Simulation summary

When a surface Si atom (bonded to 4 Si; 1.0 Å below the adsorbate-free surface's top heavy atom; one of 2 alike) beside intact adsorbed SOCl2 on adsorbate-free Si(100) with buckled Si-Si dimers in a p(2×2) arrangement (θ = 0.85 nm⁻²) is calculated with r2SCAN+rVV10 (remark: at best metastable, as a reacted form is lower; a bond of the surface opens), the d$_{min}$(Si–Si) is 2.29 Å and the largest bonded Si–Si distance is 2.50 Å.

When a surface Si atom (bonded to 2 Si and 4 Ti, and to C of the adsorbate; 0.2 Å above the adsorbate-free surface's top heavy atom) beside reacted InMe3 (split into C2H6In (on Si and Ti) and CH3 (on Si)) on bare C54-TiSi2(001) (coverage 0.64 per nm²) is calculated with r2SCAN+rVV10 (remark: the thin slab distorts; the surface is metastable, as it has a lower form; other products may be lower), the d$_{min}$(Si–Si) is 2.47 Å, the largest bonded Si–Si distance is 2.53 Å, the length of the shortest silicon–titanium bond is 2.68 Å, the maximum bond distance r$_{max}$(Si–Ti) is 2.91 Å and the silicon–carbon bond distance to the adsorbate is 1.94 Å.